Simulation summary

At the r2SCAN meta-GGA level, the 24 Zn atoms in a-In-Zn-O (cation ratio In:Zn = 2:1) (defect-free quenched configuration #6) (remark: not checked against measurements; a learned potential made the glass) shows a mean initial-state 1s binding energy of the 19 Zn atoms bound to 4 O minus that of all Zn atoms of 0.06 eV and a mean initial-state 1s binding energy of the 4 Zn atoms bound to 5 O minus that of all Zn atoms of -0.45 eV.
At the r2SCAN meta-GGA level, the 24 Zn atoms in a-Ga-Zn-O (cation ratio Ga:Zn = 2:1) (defect-free quenched configuration #4) (remark: not checked against measurements; a learned potential made the glass) shows a mean initial-state 1s binding energy of the 23 Zn atoms bound to 4 O minus that of all Zn atoms of -0.01 eV.